{"compound": "PbSnGeTe3", "space_group": "Cm", "system": "temperature: 600, bands: hse06, carriers: holes, doping: 19", "method": "phonons at Γ and the response to a field (r2SCAN)", "AMSET input static dielectric constant ε0": 83.7, "polar phonon effective energy ħω_eff [meV]": 15}
{"compound": "monoclinic BiSbTe3", "space_group": "P21/m", "system": "temperature: 600, bands: hse06, carriers: holes, doping: 19", "method": "phonons at Γ and the response to a field (r2SCAN+rVV10)", "AMSET input static dielectric constant ε0": 89.9, "polar phonon effective energy ħω_eff [meV]": 16}